* ZrPt2Zn3 [P6/mmm]: r2SCAN average Bader charge of Zr 1.68 e, average Bader charge of Pt -1.19 e, average Bader charge of Zn 0.23 e
* orthorhombic AlGaY [Pnma]: r2SCAN average Bader charge of Y 1.50 e, average Bader charge of Ga -1.92 e, average Bader charge of Al 0.42 e
* rhombohedral BaGaPt$_2$ [R$\bar{3}$m]: r2SCAN average Bader charge of Ba 1.32 e, average Bader charge of Pt -0.94 e, average Bader charge of Ga 0.56 e
* Cu2In2TeS3 [C2]: r2SCAN average Bader charge of Cu 0.46 e, average Bader charge of In 1.17 e, average Bader charge of Te -0.51 e, average Bader charge of S -0.92 e
* tetragonal In$_2$MgPt$_9$ [P4/mmm]: r2SCAN average Bader charge of Mg 1.66 e, average Bader charge of Pt -0.44 e, average Bader charge of In 1.15 e
* monoclinic Ir$_3$Se$_4$Te$_2$ [C2/m]: r2SCAN average Bader charge of Ir 0.00 e, average Bader charge of Te 0.31 e, average Bader charge of Se -0.16 e
* Ba2GaAsN [P21/m]: r²SCAN+rVV10 average Bader charge of Ba 1.27 e, average Bader charge of Ga 0.41 e, average Bader charge of As -1.26 e, average Bader charge of N -1.69 e
* TiTa2Sn [Cmcm]: r2SCAN average Bader charge of Ti 1.12 e, average Bader charge of Ta 0.08 e, average Bader charge of Sn -1.28 e